DFT results

At the HSE06@PBE level, the (11-20) surface of InAlSb2 (R3m) (9.0 Å film) shows a VBM depth below vacuum of 5.0 eV.

At the LDA level, a (010) slab of orthorhombic ordered Si₀.₂₅Ge₀.₇₅ (Imm2) (film thickness: 6.5 Å, termination: H) shows a VBM depth below vacuum of 4.6 eV.

At the r2SCAN+D3(BJ)-ATM level, a sheet of trigonal Hf₂ZrSe₆ (P3̄1m) (1L nanosheet) shows a VBM depth below vacuum of 5.9 eV.

According to r2SCAN+D3(BJ), a sheet of HfSn3S8 (C2/m) (2 layers) has a VBM depth below vacuum of 6.9 eV.

At the PBEsol level, a (112̄0) slab of trigonal ordered In₀.₅Ga₀.₅N (P3m1) (t_film = 5.0 Å) shows a VBM depth below vacuum of 5.3 eV.

According to PBEsol, V_Hf⁰ in a sheet of ordered Hf₀.₅Zr₀.₅NCl (supercell of 24 atoms) (remark: doubtful) has a VBM depth below vacuum of 6.6 eV.

According to PBEsol, a (112̄0) slab of hexagonal BaAgAs (P6₃/mmc) (t_film = 9.1 Å) has a VBM depth below vacuum of 3.4 eV.

According to HSE06, a sheet of ordered Hf₀.₅Zr₀.₅Se₂ has a VBM depth below vacuum of 6.0 eV.

According to r²SCAN, a sheet of trigonal Ge₂Al₂Se₅ (P3̄m1) (2 layers thick) has a VBM depth below vacuum of 5.3 eV.

At the PBE+D3(BJ) level, a (100) slab of tetragonal LaOCl (P4/nmm) (t_film = 6.2 Å) shows a VBM depth below vacuum of 5.4 eV.

According to r²SCAN, a (112̄0) slab of hexagonal Al₂CO (P6̄m2) (t_film = 5.2 Å) has a VBM depth below vacuum of 5.0 eV.

According to HSEsol, a sheet of ZrNCl (R-3m) (1 layer) has a VBM depth below vacuum of 7.4 eV.